Computed values

With a study of an altermagnet's splitting in HSE06 (with r²SCAN's k-mesh correction), we obtain for tetragonal LiFeF₄ (I4₁md) a mean altermagnetic splitting in HSE06 of 0.063 eV.

With a test of r²SCAN+U's magnetic order (no splitting calculated), we obtain for C2/c ferrous metasilicate clinopyroxene a mean altermagnetic splitting in HSE06 of 0.000 eV.

With a test of r²SCAN+rVV10's magnetic order (no splitting calculated), we obtain for CsAgCrF6 (Imma) a mean altermagnetic splitting in HSE06 of 0.000 eV.

With a test of r²SCAN+rVV10's magnetic order (no splitting calculated), we obtain for tetragonal NaMn₂SbTe (P4/nmm) a mean altermagnetic splitting in HSE06 of 0.000 eV.

With a study of an altermagnet's splitting in HSE06 (with r²SCAN+U's k-mesh correction), we obtain for monoclinic K₄MgCr₂F₁₁ (C2/c) (remark: from a coarse k-mesh) a mean altermagnetic splitting in HSE06 of 0.126 eV.

With a test of r²SCAN+U's magnetic order (no splitting calculated), we obtain for RbFeF4 (P4/mmm) a mean altermagnetic splitting in HSE06 of 0.000 eV.

Calculations on AgCuF4 (P21/c) with a test of r²SCAN's magnetic order (no splitting calculated) yield a mean altermagnetic splitting in HSE06 of 0.000 eV.

Calculations on Li2FeCl4 (Imma) with a test of r²SCAN+U's magnetic order (no splitting calculated) yield a mean altermagnetic splitting in HSE06 of 0.000 eV.

Calculations on tetragonal LiNiPdF₆ (P4₂nm) with a test of r²SCAN's magnetic order (no splitting calculated) yield a mean altermagnetic splitting in HSE06 of 0.000 eV.

Calculations on double perovskite LiLa₂RuO₆ with a test of r²SCAN's magnetic order (no splitting calculated) yield a mean altermagnetic splitting in HSE06 of 0.000 eV.

With a test of r²SCAN+U's magnetic order (no splitting calculated), we obtain for monoclinic NiTeO₄ (P2₁/c) a mean altermagnetic splitting in HSE06 of 0.000 eV.

With a test of r²SCAN's magnetic order (no splitting calculated), we obtain for monoclinic sodium tetrahydroxocuprate(II) (P2₁/c) a mean altermagnetic splitting in HSE06 of 0.000 eV.

With a test of r²SCAN+rVV10's magnetic order (no splitting calculated), we obtain for Cu2O(SO4) (C2/m) a mean altermagnetic splitting in HSE06 of 0.000 eV.

Calculations on tetragonal Li₃NiMn₂F₁₂ (I4₁md) with a study of an altermagnet's splitting in HSE06 (with r²SCAN+U's k-mesh correction) (remark: from a coarse k-mesh) yield a mean altermagnetic splitting in HSE06 of 0.084 eV.

Calculations on monoclinic TlCuFe₂S₄ (Cm) with a study of an altermagnet's splitting in HSE06 (with r²SCAN's k-mesh correction) (remark: from a coarse k-mesh) yield a mean altermagnetic splitting in HSE06 of 0.097 eV.

With a test of r²SCAN+U's magnetic order (no splitting calculated), we obtain for monoclinic LiCuCoF₆ (Pc) a mean altermagnetic splitting in HSE06 of 0.000 eV.

Calculations on RbFeF3 (I4/mcm) with a study of an altermagnet's splitting in HSE06 (with r²SCAN's k-mesh correction) (remark: from a coarse k-mesh) yield a mean altermagnetic splitting in HSE06 of 0.012 eV.

Calculations on orthorhombic LiCo₂VS₄ (Fmm2) with a study of an altermagnet's splitting in HSE06 (with r²SCAN's k-mesh correction) yield a mean altermagnetic splitting in HSE06 of 0.053 eV.

Calculations on monoclinic CsCr₂F₆ (C2/m) with a test of r²SCAN+U's magnetic order (no splitting calculated) yield a mean altermagnetic splitting in HSE06 of 0.000 eV.

With a study of an altermagnet's splitting in HSE06 (with r²SCAN+U's k-mesh correction), we obtain for orthorhombic cobalt trifluoride (C222₁) a mean altermagnetic splitting in HSE06 of 0.054 eV.

With a test of r²SCAN+rVV10's magnetic order (no splitting calculated), we obtain for CoTeO4 (P21/c) a mean altermagnetic splitting in HSE06 of 0.000 eV.

With a study of an altermagnet's splitting in HSE06 (with r²SCAN's k-mesh correction), we obtain for orthorhombic MgNiPtO₄ (Imma) (remark: from a coarse k-mesh) a mean altermagnetic splitting in HSE06 of 0.062 eV.

With a study of an altermagnet's splitting in HSE06 (with r²SCAN+U's k-mesh correction), we obtain for tetragonal MnWCl₇ (P4₂/mmc) (remark: from a coarse k-mesh) a mean altermagnetic splitting in HSE06 of 0.071 eV.

Calculations on Mn2CrVTe4 (C2/c) with a test of r²SCAN's magnetic order (no splitting calculated) yield a mean altermagnetic splitting in HSE06 of 0.000 eV.